Formula; System; Functional; Remark; Result
In-Ga-O in the amorphous phase (In:Ga at. ratio 1:5); "Ga atom (with a share of the trapped electrons; neighbours O at 1.89, 1.90 and 1.93 Å; nearest metal Ga at 2.56 Å; 1.77 Å from the defect) at an O vacancy (charge 0; the missing O was bonded to 3 Ga; nearest metals Ga at 1.5 Å, Ga at 1.8 Å, Ga at 2.4 Å, Ga at 2.9 Å and In at 3.6 Å)"; HSE06 on r2SCAN geometries; "such values missed their lab check; a learned potential made the glass"; "⁷¹Ga quadrupolar coupling constant C_Q -24.1 MHz; electric-field-gradient (EFG) asymmetry η 0.57"
Ga-Zn-O in the amorphous phase (Ga:Zn at. ratio 1:1); "Ga atom (bonded to 4 O; 3.76 Å from the defect) at an O vacancy (charge 0; the missing O was bonded to 1 Ga and 2 Zn; nearest metals Ga at 1.5 Å, Zn at 1.6 Å, Zn at 1.7 Å, Zn at 3.5 Å and Zn at 3.6 Å)"; HSE06 on r2SCAN geometries; "such values missed their lab check; a learned potential made the glass"; ⁷¹Ga quadrupolar coupling constant C_Q 15.3 MHz
amorphous Ga-Zn oxide (Ga:Zn = 5:1); "Ga atom (bonded to 4 O; to 5 O without the defect; 2.70 Å from the defect) at an O vacancy (charge +2; the missing O was bonded to 3 Ga; nearest metals Ga at 2.0 Å, Ga at 2.1 Å, Ga at 2.7 Å, Ga at 2.9 Å and Ga at 3.3 Å)"; HSE06 on r2SCAN geometries; "such values missed their lab check; a learned potential made the glass; includes a lasting rearrangement of the glass; the sign means little, as η is near 1"; ⁷¹Ga quadrupolar coupling constant C_Q -17.5 MHz
amorphous In-Ga-Zn-O (In:Ga:Zn = 2:3:1); "Ga atom (bonded to 5 O; 3.94 Å from the defect) at an O vacancy (charge 0; the missing O was bonded to 1 In, 1 Ga and 1 Zn; nearest metals In at 1.8 Å, Ga at 2.0 Å, Zn at 2.2 Å, In at 3.3 Å and In at 3.5 Å)"; LAK on r2SCAN geometries; "such values missed their lab check; a learned potential made the glass; includes a lasting rearrangement of the glass"; ⁷¹Ga quadrupolar coupling constant C_Q -22.5 MHz
In-Ga-O in the amorphous phase (In:Ga at. ratio 2:1); "Ga atom (bonded to 5 O; 2.82 Å from the defect) at an O vacancy holding one H (charge +1; as H on metal; the missing O was bonded to 1 In and 2 Ga; nearest metals In at 1.6 Å, Ga at 1.9 Å, Ga at 3.2 Å, In at 3.2 Å and Ga at 3.3 Å)"; HSE06 on r2SCAN geometries; "such values missed their lab check; a learned potential made the glass; includes a lasting rearrangement of the glass"; ⁷¹Ga quadrupolar coupling constant C_Q 17.0 MHz
In-Ga-O in the amorphous phase (In:Ga at. ratio 1:2); "Ga atom (neighbours O at 1.83, 1.84 and 1.87 Å; H at 1.62 Å; nearest metal Ga at 3.00 Å; 1.44 Å from the defect) at an O vacancy holding one H (charge -1; as H on metal; the missing O was bonded to 1 In and 3 Ga; nearest metals Ga at 1.4 Å, Ga at 2.0 Å, Ga at 2.3 Å, In at 3.1 Å and Ga at 3.3 Å)"; HSE06 on r2SCAN geometries; "such values missed their lab check; a learned potential made the glass; metals trap two of the electrons, and in HSE06 such forms are almost never as stable as charge +1"; "⁷¹Ga quadrupolar coupling constant C_Q -21.3 MHz; electric-field-gradient (EFG) asymmetry η 0.63"
Ga-Zn-O in the amorphous phase (Ga:Zn at. ratio 1:5); Ga atom (bonded to 5 O at 1.86 to 2.01 Å), pristine structure from quench run 6; HSE06 on r2SCAN geometries; "such values missed their lab check; a learned potential made the glass"; ⁷¹Ga quadrupolar coupling constant C_Q 4.0 MHz
In-Ga-O in the amorphous phase (In:Ga at. ratio 1:1); "Ga atom (bonded to 4 O; 3.67 Å from the defect) at interstitial H (charge +1; as a hydroxyl; nearest metals Ga at 2.3 Å, Ga at 2.5 Å, In at 2.7 Å, In at 2.8 Å and Ga at 3.3 Å)"; LAK on r2SCAN geometries; "such values missed their lab check; a learned potential made the glass; includes a lasting rearrangement of the glass"; ⁷¹Ga quadrupolar coupling constant C_Q 20.9 MHz